DFT results

Task: estimate the ωB97M-V/SMD//B3LYP-D4 with no outer waters result for aqueous [Ru(C2H4NO2)3] (octahedral, doublet, ligand bound by 3 amine N and 3 carboxyl O; ligand, in any protonation state: glycinate).
Answer: lowest ruthenium–carboxyl oxygen Wiberg bond order 0.40, largest Wiberg bond index between Ru and a carboxyl O of the ligand 0.46, WBO_min(Ru–N_amine, ligand) 0.38 and largest Ru–N(amine) Wiberg bond index of the ligand 0.41